We ran PET-OMat-S (machine-learned potential) on Y₂AsN [P4/mmm] (remark: doubtful: the cell and its end members may not have kept one structure) and found that its E_mix (ref. YN and YAs, both Fm3̄m) is 449.4 meV per atom.